Computed values

[r2SCAN] Ag2TeS3 [Cc], (010) surface, ending in S over Ag: direction-averaged surface stress (tensile positive) = -0.2 N/m
[r2SCAN] PtAgF6(112) surface [P-1], F termination above F and 4 F: direction-averaged surface stress (tensile positive) = 1.0 N/m
[r2SCAN] RuSrO3(110) surface [C222_1], Sr termination above O: direction-averaged surface stress (tensile positive) = -0.1 N/m
[r2SCAN] La3Ni2B2N3 [I4/mmm], (101) surface, ending in half a plane of N over La and Ni: direction-averaged surface stress (tensile positive) = -0.7 N/m